Calculated properties

## polar Pca2₁ ZrO2 with cation-site fractions of 12.5% Al and 12.5% Ta, cell and ions relaxed to zero stress, single Zr24Al4Ta4O64 SQS cell
r2SCAN+rVV10 results
remark: not checked against measurements
calculated band gap (counting any defect levels): 4.07 eV

## baddeleyite-type TiO2 with 3 Zr for Ti in 8 formula units, one special quasirandom structure, stress-free, space group P1
HSE06 on r2SCAN+rVV10 geometries results
remark: not checked against measurements; the baddeleyite-type cell's phonons weren't tested
calculated band gap: 4.27 eV

## Al-substituted Pbca HfO2 (antipolar orthorhombic), Al/(all cations) = 18.8%, compensating O vacancy site fraction = 4.69%, cell and ions relaxed to zero stress, single Hf26Al6O61 SQS cell
HSE06 on r2SCAN+rVV10 geometries results
remark: not checked against measurements
calculated band gap (counting any defect levels): 5.71 eV

## charge-compensated Mo-doped polar orthorhombic ZrO2 (Pca2_1) with Mo on 6.25% and vacancies on 3.12% of the cation sites, stress-free, single Zr29Mo2O64 special quasirandom structure, collective polarization reversal through the nonpolar tetragonal intermediate
HSE06 on r2SCAN+rVV10 geometries results
calculated band gap (at the transition state): 3.25 eV

## wurtzite ZnO with Mg on 50% of the cation sites, with the dopants filling adjacent basal planes in turn, stress-free, Zn24Mg24O48 cell
HSE06 results
remark: this method missed its lab check
calculated band gap (counting any defect levels): 3.36 eV

## wurtzite AlN containing 8.33 at.% boron relative to total cations, film orientation (0001), -1% biaxial strain, Al44B4N48 simulation cell, one quasi-random structure
LDA results
remark: the same calculation in HSE06 missed its lab check
calculated band gap (counting any defect levels): 4.64 eV

## α-PbO2-type TiO2 with 2 In for Ti and 2 Sb for Ti in 8 formula units, lowest arrangement found, stress-free, space group C2/c
HSE06 on r2SCAN+rVV10 geometries results
remark: not checked against measurements; the α-PbO2-type cell's phonons weren't tested
calculated band gap: 4.36 eV

## In-doped tetragonal (P42/nmc) HfO2 with In on 12.5% of cation sites and compensating vacancies on 3.12% of O sites, cell and ions relaxed to zero stress, single Hf28In4O62 SQS cell
HSE06 on r2SCAN+rVV10 geometries results
remark: not checked against measurements; the tetragonal cell is distorted, and is tetragonal only on average
calculated band gap (counting any defect levels): 5.16 eV

## w-SiC with a 180° domain wall on (10-10), zigzag inversion domain boundary of IDB* type, (0001) biaxial strain of -2%
HSE06 on r2SCAN+rVV10 geometries results
remark: not checked against measurements; small changes of the gap are unreliable
calculated band gap (of a single domain, on the supercell's k-mesh): 2.97 eV
calculated band gap (with the walls, on the supercell's k-mesh): 3.07 eV
valence band edge relative to a single domain's: -0.02 eV
conduction band edge relative to a single domain's: 0.08 eV

## Y-doped tetragonal (P42/nmc) ZrO2 with Y on 6.25% of cation sites and compensating vacancies on 1.56% of O sites, coherent with the (001) plane of the polar phase at +2% biaxial strain, in its own most stable orientation, one SQS supercell (Zr30Y2O63)
r²SCAN results
remark: not checked against measurements; the tetragonal cell is distorted, and is tetragonal only on average
calculated band gap (counting any defect levels): 4.55 eV

## 5-layer stack of BN in Ab Bc Ca Ab Ba stacking, bottom-up stacking notation, uppercase anions
LDA results
remark: not checked against measurements
calculated band gap: 3.72 eV

## hafnium-alloyed rutile TiO2 containing 1 Hf in place of Ti per 8 formula units, fully strained epitaxial (101) film on SnO2, P1 phase
DD-PBE0 on r2SCAN+rVV10 geometries results
remark: not checked against measurements; for one orientation of the dopants
calculated band gap: 3.48 eV

## monoclinic P21/c HfO2 doped with 6.25% Ce on the cation sites, coherent with the (001) plane of the polar phase at +1% biaxial strain, in its own most stable orientation, one SQS supercell (Hf30Ce2O64)
HSE06 on r2SCAN+rVV10 geometries results
remark: not checked against measurements
calculated band gap (counting any defect levels): 4.09 eV

## CaHfO3 (perovskite), (110)-oriented film under 0% biaxial strain, space group P-1
r2SCAN+rVV10 results
remark: not checked against measurements
calculated band gap: 4.99 eV

## t-phase Hf0.5Zr0.5O2 (P42/nmc) doped with 6.25% Gd (cation-site basis) and 3.12% F (anion-site basis), cell and ions relaxed to zero stress, single Hf15Zr15Gd2O62F2 SQS cell
HSE06 results
remark: not checked against measurements; the tetragonal cell is distorted, and is tetragonal only on average; 4f levels left out
calculated band gap (counting any defect levels): 5.87 eV

## wurtzite ZnO containing 8.33 at.% calcium relative to total cations, film orientation (0001), +3% biaxial strain, Zn44Ca4O48 simulation cell, one quasi-random structure
r²SCAN results
remark: the same calculation in HSE06 missed its lab check
calculated band gap (counting any defect levels): 1.52 eV

## w-ZnO with a 180° domain wall on (10-10), zigzag inversion domain boundary of IDB* type, (0001) biaxial strain of +1%
HSE06 on r2SCAN+rVV10 geometries results
remark: not checked against measurements; small changes of the gap are unreliable
calculated band gap (of a single domain, on the supercell's k-mesh): 2.52 eV
calculated band gap (with the walls, on the supercell's k-mesh): 2.52 eV
valence band edge relative to a single domain's: 0.02 eV
conduction band edge relative to a single domain's: 0.02 eV

## Al-doped rutile TiO2 with 2 Al replacing Ti and 1 O vacancy per 16 formula units, lowest arrangement found, (001) film at -1% biaxial strain, space group Fmm2
HSE06 on r2SCAN+rVV10 geometries results
remark: not checked against measurements; the rutile cell can't hold a distortion that may lower it
calculated band gap: 3.53 eV

## antipolar orthorhombic (Pbca) HfO2 with Lu on 3.12% of the cation sites and Nb on 3.12% of the cation sites, stress-free, one quasi-random Hf30LuNbO64 cell
HSE06 on r2SCAN+rVV10 geometries results
remark: not checked against measurements
calculated band gap (counting any defect levels): 4.73 eV

## polar Pca2₁ HfO2 with cation-site fractions of 3.12% Sc and 3.12% Ta, cell and ions relaxed to zero stress, single Hf30ScTaO64 SQS cell
HSE06 on r2SCAN+rVV10 geometries results
remark: not checked against measurements
calculated band gap (counting any defect levels): 5.36 eV

## Al–Ga co-doped polar o-phase Hf0.5Zr0.5O2 (Pca2_1) with Al on 6.25% and Ga on 6.25% of cation sites, compensated by vacancies on 3.12% of O sites, zero stress, single Hf14Zr14Al2Ga2O62 SQS, homogeneous polarization switching via Pbcm, O ions crossing the cation planes
HSE06 on r2SCAN+rVV10 geometries results
remark: the polar phase is strongly distorted; includes an atom's hop to another site
calculated band gap (at the transition state): 5.18 eV

## wurtzite Al0.75Sc0.25N containing 8.33 at.% lutetium relative to total cations, zero external stress, single Al32Sc12Lu4N48 SQS cell, lowest-lying free (unconstrained) switching path found, 48-f.u. cell
HSE06 on r2SCAN+rVV10 geometries results
calculated band gap (at the transition state): 3.94 eV

## monoclinic P21/c HfO2 with 3.12% cation-site Ba doping and 1.56% of O sites vacant for charge compensation, cell and ions relaxed to zero stress, single Hf31BaO63 SQS cell
PBEsol results
remark: not checked against measurements
calculated band gap (counting any defect levels): 3.97 eV

## polar orthorhombic (Pca21) ZrO2 with Sc on 12.5% of the cation sites and Ta on 12.5% of the cation sites, stress-free, one quasi-random Zr24Sc4Ta4O64 cell
LDA results
remark: not checked against measurements
calculated band gap (counting any defect levels): 3.54 eV

## polar Pca2₁ phase of Hf0.5Zr0.5O2 with 3.12 cat.% Ca and compensating vacancies on 1.56% of O sites, coherent with the (111) plane of the polar phase at +2% biaxial strain, in its own most stable orientation, one SQS supercell (Zr16Hf15CaO63)
LDA results
remark: not checked against measurements
calculated band gap (counting any defect levels): 3.53 eV

## tetragonal polymorph of Hf0.25Zr0.75O2 (P42/nmc) with germanium replacing 3.12% of the host cations, cell and ions relaxed to zero stress, single Zr24Hf7GeO64 SQS cell
HSE06 results
remark: not checked against measurements
calculated band gap (counting any defect levels): 5.84 eV

## wurtzite AlN containing 33.3 at.% lanthanum relative to total cations, film orientation (0001), -1% biaxial strain, Al32La16N48 simulation cell, one quasi-random structure
r²SCAN results
remark: the same calculation in HSE06 missed its lab check
calculated band gap (counting any defect levels): 2.21 eV

## polar Pca2₁ HfO2 with cation-site fractions of 12.5% Al and 12.5% Ta, cell and ions relaxed to zero stress, single Hf24Al4Ta4O64 SQS cell
PBEsol results
remark: not checked against measurements
calculated band gap (counting any defect levels): 3.65 eV

## (100) 180° DW in polar Pca21-phase ZrO2, with the tetragonal pattern reversed and the polar layers in register, at -1% biaxial strain across the polar axis
r2SCAN+rVV10 results
remark: not checked against measurements
calculated band gap (of a single domain, on the supercell's k-mesh): 4.39 eV
calculated band gap (with the walls, on the supercell's k-mesh): 4.19 eV
valence band edge relative to a single domain's: 0.11 eV
conduction band edge relative to a single domain's: -0.09 eV

## orthorhombic lanthanum ytterbium oxide (Pnma)
LDA results
remark: this method missed its lab check; 4f levels left out
calculated band gap: 4.41 eV

## polar orthorhombic (Pca21) ZrO2 with Si on 6.25% of the cation sites and uncompensated vacancies on 1.56% of the O sites, stress-free, one quasi-random Zr30Si2O63 cell, uniform polarization reversal with the polar and spacer layers swapping roles
HSE06 on r2SCAN+rVV10 geometries results
calculated band gap (at the transition state): 2.19 eV

## AbA CbC configuration of the heterobilayer formed by H-MoSTe (bottom-up atomic sequence S/Mo/Te) over MoSe2, registry given bottom first, anions in caps, strained to a shared lattice constant a
HSE06 on r2SCAN+rVV10 geometries results
remark: not checked against measurements
calculated band gap: 0.88 eV